Simulation summary

We ran r2SCAN on HSE06 geometries on the Lu_Hf–Sn_Hf pair in monoclinic HfO2 (charge 0, spin 1/2, about C1 symmetry, nucleus: Sn with 6 O at 2.00 to 2.13 Å, part of the defect, 2.68 Å from the atom with the most spin) and found that its spin density integrated over the atom's Voronoi cell is -0.006 electrons.